beta-gallium(III) oxide in C2/m, #12, Na(Ga) center, -2 charge state, 6-fold coordinated Ga site, Cs symmetry by r²SCAN → shortest Na–O bond length at the defect (80-site supercell, single k-point) 2.106 Å, net μ_spin 0 μ_B